formula  symmetry  system  functional  remark  E_rel (q = -4, from the q = -5 geometry) [eV]  Huang–Rhys factor for lattice relaxation after the charge-state change -5 → -4, evaluated in charge state -4  ħΩ (charge -4, -4/-5 configuration coordinate) [meV]  E_rel (q = -5, from the q = -4 geometry) [eV]  Huang–Rhys factor for lattice relaxation after the charge-state change -4 → -5, evaluated in charge state -5  ħΩ (charge -5, -4/-5 configuration coordinate) [meV]
monoclinic hafnium oxide  P21/c, No. 14  Rh substituting for Hf, M_tot = 1 μ_B at q = -4, M_tot = 0 μ_B at q = -5  HISS  one charge is never the lowest (negative U); such values missed their lab check  1.16  43  22  1.36  54  21